DFT results

When rhombohedral Ca6PAs3 (space group No. 166) is calculated with PET-MAD-S 1.6 (machine-learned potential), the elastic constant C44 is 23.00 GPa. We ran PBEsol on Ga3InSb4 (space group P3m1) (remark: doubtful) and found that its elastic constant C44 is 21.36 GPa, its Poisson's ratio (Hill average) is 0.279, its Vickers hardness (empirical estimate) is 3.754 GPa, its longitudinal speed of sound in a polycrystal is 3.801 km/s, its transverse speed of sound in a polycrystal is 2.106 km/s and its elastic Debye temperature is 224.7 K.